Computed values

Nb_4 cluster on graphene, most stable configuration found, no reaction with the surface by r2SCAN+rVV10 (remark: this method missed its lab check) => cluster binding energy per atom vs. separated adatoms on the surface (positive = bound) 2.45 eV, E_(N−1) + E<sub>1</sub> − E<sub>N</sub> (adsorbed clusters and isolated adatom) 3.24 eV, energy per metal atom referenced to the bulk phase of the metal 3.01 eV, E<sub>b</sub> = (E<sub>slab</sub> + n E<sub>atom</sub> − E<sub>cluster</sub>/slab)/n 3.75 eV, ΔE of fission into supported clusters of size 2 and 2 4.84 eV
a 4-atom Bi cluster on bare rutile TiO2(110), lowest form found, unreacted with the surface by GGA-PBEsol (remark: the same calculation in r2SCAN+rVV10 missed its lab check; depends on the slab's thickness) => cluster binding energy per atom vs. separated adatoms on the surface (positive = bound) 1.49 eV, E_(N−1) + E<sub>1</sub> − E<sub>N</sub> (adsorbed clusters and isolated adatom) 1.89 eV, E<sub>b</sub> = (E<sub>slab</sub> + n E<sub>atom</sub> − E<sub>cluster</sub>/slab)/n 2.53 eV, ΔE of fission into supported clusters of size 2 and 2 2.48 eV
a 3-atom Ni cluster on Si(111), with one H on each top Si atom, lowest form found, including any reaction with the surface by rev-vdW-DF2 (remark: the same calculation in r2SCAN+rVV10 missed its lab check; an atom lies within the surface; includes the cost of raising sunken adatoms to the surface; it reacts with the surface, and a lower structure may well be missing) => cluster binding energy per atom vs. separated adatoms on the surface (positive = bound) 0.13 eV
clean RuAl(110) surface with an adsorbed Re_2 cluster, most stable configuration found, no reaction with the surface by GGA-PBEsol (remark: the same calculation in r2SCAN+rVV10 missed its lab check) => cluster binding energy per atom vs. separated adatoms on the surface (positive = bound) 0.36 eV, E_(N−1) + E<sub>1</sub> − E<sub>N</sub> (adsorbed clusters and isolated adatom) 0.71 eV, energy per metal atom referenced to the bulk phase of the metal 1.92 eV, E<sub>b</sub> = (E<sub>slab</sub> + n E<sub>atom</sub> − E<sub>cluster</sub>/slab)/n 6.87 eV